NaBa3TaS6 (R-3c); HSE; calculated band-gap energy 2.2 eV
Hf₂TiPd₄Sb₄ (No. 121); HSE; calculated band-gap energy 0.8 eV